Compound & Space group & System & Theory & Remark & Result \\
\hline
YZrBi & I4/mmm & - & r2SCAN+SOC & doubtful: it includes the strain energy of another functional's geometry & formation enthalpy -0.7 eV/atom \\
Ga5NbSe9 & P1 & middle dopant pair & AM05 & - & total spin magnetic moment of the cell 3.998 Bohr magnetons; largest atomic spin magnetic moment 1.441 Bohr magnetons \\
BeAg2GeSe4 & I-4 & Br substituting for Se, 1 in 16 & RS-DDH & - & calculated maximum bandgap in the neighbourhood of the Fermi energy 0.744 eV; calculated HOMO-LUMO energy gap ΔE_HL 0.744 eV; total spin magnetic moment of the cell 1 Bohr magnetons; largest atomic spin magnetic moment 0.218 Bohr magnetons \\
La2Sr & P-3m1 & - & mBEEF & - & density of electronic states g(E) within roughly 0.2 eV on either side of the Fermi level 1.401 states/eV per atom; mean magnitude of the group velocity on the Fermi surface 2.364 10⁵ m/s \\
Ag2Au3Ba3 & P21/m & Ag-site In (In_Ag), on 1 of 8 sublattice sites & MS-B86bl & doubtful: it includes the strain energy of another functional's geometry & substitutional energy -0.1 eV \\
BaSrPtO3 & C2/m & (100) surface, 6.5 Å film & AM05 & - & CBM depth below vacuum 1.3 eV \\
Ir2Ni(001) surface & Pnma & slab thickness = 3.9 Å & HISS & - & vacuum work function 4.6 eV \\
Pt3S4Se4Sn & P-3m1 & - & MGGAC & - & calculated maximum bandgap in the neighbourhood of the Fermi energy 0.832 eV; calculated HOMO-LUMO energy gap ΔE_HL 0.832 eV \\
CuMg4Pt & I422 & - & PBEsol & - & c33 139.4 GPa; c44 35.07 GPa; ν_VRH 0.319 \\
LaPd4Sn2 & I4/mcm & - & r2SCAN & - & lattice parameter a 8.038 Å; c-axis length 8.670 Å; crystal density 9.510 g/cm³; average nearest-neighbour interatomic distance 2.755 Å; minimum interatomic distance 2.685 Å \\
AgAlSe3SiTe & P1 & - & PBEsol & - & Hill shear modulus 19.73 GPa; E_VRH 50.18 GPa; frequency of the highest optical mode at Γ in the computed cell 401.8 cm^-1; alloy formation enthalpy from the I-4 parent compounds AgAlSiTe4 and AgAlSiSe4 9.106 meV atom⁻¹; ν_VRH 0.272; longitudinal sound speed in the polycrystalline material 3.568 km s⁻¹ \\
InAu5Sb2 & P21/m & Cd substituting for In, 1 in 4 & PBEsol & - & density of electronic states g(E) within roughly 0.4 eV on either side of the Fermi level 0.357 states/eV per atom \\
SmSeO3Cl & Pnma & (010) surface, 7.1 Å film & PBEsol & - & CBM depth below vacuum 6.4 eV \\
La3YCu4S4Te4 & P1 & - & HSE06 & - & formation enthalpy -1.5 eV/atom \\
ordered PbZr0.5Ti0.5O3 & R3m & Ti-site Ga (Ga_Ti), on 1 of 4 sublattice sites & r2SCAN & - & lattice parameter a 5.725 Å; c-axis length 14.23 Å; ⟨d⟩ from the doped site to its 6 NNs 2.001 Å; relative change in volume per atom -0.422 % \\
MnRh2TeO8 & P2/m & neutral Mn-on-Rh antisite, 24-atom cell & HSE06 & - & density of electronic states g(E) within roughly 0.4 eV on either side of the Fermi level 0.067 states/eV per atom; spin polarisation near the Fermi level 61.47 %; total spin magnetic moment of the cell 10 Bohr magnetons; largest atomic spin magnetic moment 3.270 Bohr magnetons \\
Ga2MnPd & P4/mmm & - & LDA & doubtful: it includes the strain energy of another functional's geometry & formation enthalpy -0.3 eV/atom \\
La4SnSe3 & I4/mmm & - & HSE06 & - & calculated band gap 0.0 eV \\
Pd6Zn2B & Fm-3m & (111) surface, 4.6 Å film & r2SCAN & - & average nearest-neighbour interatomic distance 2.181 Å; geometric slab thickness excluding atomic radii 2.380 Å; minimum interatomic distance 2.043 Å \\
GeZr2 & P4/nmm & - & r2SCAN+rVV10 & - & calculated band gap 0.0 eV \\
Mo2Se2Te4V & P3m1 & Se-site Bi (Bi_Se) (site 1 of 2), on 1 of 8 sublattice sites & TM & - & largest atomic spin magnetic moment 1.168 Bohr magnetons \\
Cu2NiZnTe4 & I-42m & P substituting for Te, 1 in 16 & r2SCAN+SOC & - & density of electronic states g(E) within roughly 0.4 eV on either side of the Fermi level 0.679 states/eV per atom \\
Bi3La(100) surface & I4/mmm & slab thickness = 4.7 Å & PBEsol & - & density of electronic states g(E) within roughly 0.2 eV on either side of the Fermi level 0.655 states/eV per atom \\
Ta2Rh2In & I4/mmm & (001) surface, 8.4 Å film & LDA & doubtful: it includes the strain energy of another functional's geometry & E_surf 4.0 J/m^2 \\
Mg3O8Sc2Si & Cm & Mg-site Bi (Bi_Mg) (site 1 of 3), on 1 of 6 sublattice sites & PBEsol & - & total spin magnetic moment of the cell 1 Bohr magnetons; largest atomic spin magnetic moment 0.104 Bohr magnetons \\
ordered Ti5Ge1.5Si1.5 & P-62m & neutral Ti vacancy defect (Vac_Ti) (5-fold site), 32-atom host supercell & r2SCAN & - & average outward relaxation of the first-neighbor shell around the defect -0.009 Å; maximum change in position of a host atom 0.075 Å \\
Ge2Lu2Mg & P4/mbm & - & r2SCAN & - & volume per atom 21 Å³ per atom \\
RuSiTi & Pnma & Si-site Ge (Ge_Si), on 1 of 8 sublattice sites & HSE06 & - & density of electronic states g(E) within roughly 0.4 eV on either side of the Fermi level 0.194 states/eV per atom \\
AlCCo2Y(100) surface & Cmcm & slab thickness = 5.7 Å & r2SCAN+rVV10 & - & vacuum work function 4.3 eV \\
IrPtSc2 & P4/mmm & - & HSE06 & doubtful & density of electronic states g(E) within roughly 0.2 eV on either side of the Fermi level 0.351 states/eV per atom \\
La3Pd2Sn4(010) surface & C2/m & slab thickness = 4.7 Å & HSE06 & - & calculated band gap 0.0 eV \\
half-Heusler NiSbTi(110) surface & - & slab thickness = 6.2 Å & r2SCAN & - & average nearest-neighbour interatomic distance 2.502 Å; geometric slab thickness excluding atomic radii 4.499 Å; minimum interatomic distance 2.420 Å \\